According to DFT-PBEsol, Mg at the Σ3 (110) twist grain boundary in bcc Mo (1.19 solute atoms per nm²) (remark: the same calculation in r2SCAN missed its lab check; the solute's site lies off the boundary plane) has a segregation energy from its most stable site in bulk Mo (negative if bound) (most stable site) of 0.07 eV.
At the DFT-PBEsol level, N diffusion along the Mo(110)/Ru(0001) coincidence interface (15:16 coincidence cell, rotation angle 24.7°, Ru strained by 3% and 0.9%) (remark: the same calculation in r2SCAN missed its lab check; an idealized interface) shows a segregation energy from its most stable site in bulk Mo (negative if bound) of -0.83 eV.
According to DFT-PBEsol, Ti diffusion along the coincidence interface of Mo(110) with Si-terminated 3C-SiC(111) (matched at 6:5 surface cells, rotated by 19.5°, SiC strained by 2.3% and 0.2%) (remark: the same calculation in r2SCAN missed its lab check; an idealized interface) has a segregation energy from its most stable site in bulk Mo (negative if bound) of -0.12 eV.
According to DFT (r2SCAN), interphase-boundary diffusion of W along coincidence-matched Mo(110)/β-Si$_3$N$_4$(0001) (15:2 heterointerface supercell, azimuthal angle 19.5°, misfit strain of 3.6% and 1.5% accommodated in Si$_3$N$_4$) (remark: this method missed its lab check; an idealized interface) has a segregation energy from its most stable site in bulk Mo (negative if bound) of -0.02 eV.